{"compound": "clean copper (100) surface", "system": "ordered monolayer of the thiol C11H24OS (R-SH → RS* + ½ H2, R = 11-hydroxyundecyl), 3.94 molecules per nm², 1 per cell", "method": "rev-vdW-DF2", "remark": "without the metal adatoms that real thiolates bind", "number of gauche bonds in the tails [per cell]": 0, "mean number of bonds to the surface [per molecule]": 4, "mean bond length from the molecule's S to the surface's Cu [Å]": 2.36}